DFT results

formula, system, method, remark, shortest bond from adsorbate N to surface Ta [Å]
"Hf(NMe2)4 adsorbed on bare θ-TaN(0001), ending in Ta", 1.12 intact molecules per nm², rev-vdW-DF2, "the surface is metastable, as it has a lower form; at best metastable, as a reacted form is lower in r2SCAN+rVV10", 2.34